Computed values

| formula | space group | functional | result |
|---|---|---|---|
| Nb3AlB8 | P6/mmm | r2SCAN | resistivity times mean free path along worst axis 17.0 ×10⁻¹⁶ Ω m² |
| cesium yttrium thorium selenide Cs3YTh2Se6 | C2/m | r2SCAN+rVV10 | resistivity times mean free path along worst axis 85.9 ×10⁻¹⁶ Ω m² |
| Mg7Zn2In2 | C2/m | r2SCAN | resistivity times mean free path along worst axis 15.8 ×10⁻¹⁶ Ω m² |
| intermetallic La4RuAg3 | P4/mmm | r2SCAN | resistivity times mean free path along worst axis 27.2 ×10⁻¹⁶ Ω m² |
| intermetallic Ti2CoAl3 | P63/mmc | r2SCAN | resistivity times mean free path along worst axis 24.2 ×10⁻¹⁶ Ω m²; spin polarisation of current 22 % |
| intermetallic La5Ru2Ga | I4/mcm | r2SCAN | resistivity times mean free path along worst axis 33.0 ×10⁻¹⁶ Ω m² |
| La2Pd4CuP3 | P-4m2 | r2SCAN | resistivity times mean free path along worst axis 64.0 ×10⁻¹⁶ Ω m² |
| K3Na4Hg4 | Immm | r2SCAN | resistivity times mean free path along worst axis 72.8 ×10⁻¹⁶ Ω m² |
| intermetallic Pd2Au13 | P-1 | r2SCAN | resistivity times mean free path along worst axis 12.5 ×10⁻¹⁶ Ω m² |
| Hf2Rh3In | P-3m1 | r2SCAN | resistivity times mean free path along worst axis 15.1 ×10⁻¹⁶ Ω m² |
| Ba4PtZn3 | Pmm2 | r2SCAN | resistivity times mean free path along worst axis 70.8 ×10⁻¹⁶ Ω m² |
| Y2Rh3GaSi4 | P-4m2 | r2SCAN | resistivity times mean free path along worst axis 35.6 ×10⁻¹⁶ Ω m² |